{"formula": "cuprite dicopper oxide", "case": "Mn-on-Cu substitution (Mn(Cu)), 1 in 32", "xc": "DFT (PBEsol)", "substitution energy E_sub [eV]": 0.11}
{"formula": "Ta2TiC3", "sg": "Immm", "case": "(001) surface, 18.7 Å film", "xc": "DFT (r2SCAN)", "γ_surf [J m-2]": 3.84}